crystal; symmetry; case; functional; result
monoclinic RuCoSrO5; P2_1/c; (010) slab, on: cation; r2SCAN; "adsorption energy of H2O on a metal or metalloid ion -0.93 eV; adsorption energy of NH3 on a metal or metalloid ion -0.86 eV; adsorption energy of H2O on a metal or metalloid ion less that of NH3 -0.07 eV"
ZrW2O8; P213; -; r2SCAN+rVV10; net magnetic moment 0.00 μB/atom
Zr4N; Cmce; interstitial N; r2SCAN; "binding energy of one added N atom 3.96 eV; volume that one added N atom takes up -0.2 Å³; change of the cell's net moment with one N atom added 0.00 μB"
Hg3Cd8FeTe12; P1; (10-1) surface; r2SCAN+rVV10; surface energy 0.34 J/m2